Computed values

Task: estimate the derived from r2SCAN and from AFQMC on cohesion (with the RPA's size correction) result for zinc-blende BeO.
Answer: cohesive energy per unit volume (AFQMC) 0.9 eV/Å³

Q: What does derived from r2SCAN and from AFQMC on cohesion (with the RPA's size correction) give for BeCN2 (Cmc21)?
A: The cohesive energy per unit volume (AFQMC) is 0.762 eV/Å³.

Task: estimate the derived from r2SCAN and from AFQMC on cohesion (with the RPA's size correction) result for B2AsP (I-42d).
Answer: cohesive energy per unit volume (AFQMC) 0.39 eV/Å³

Task: estimate the derived from r2SCAN and from AFQMC on cohesion (with the RPA's size correction) result for Li4C3 (C2/m).
Answer: cohesive energy per unit volume (AFQMC) 0.436 eV/Å³

Task: estimate the derived from r2SCAN and from AFQMC on cohesion (with the RPA's size correction) result for ilmenite NaSbO3 (R-3).
Answer: cohesive energy per unit volume (AFQMC) 0.323 eV/Å³